Simulation summary

RbMg4P2As in P4/mmm by LDA => bulk modulus B0 32 GPa
SrV2PdO8 in P-3 by PBEsol => bulk modulus B0 40 GPa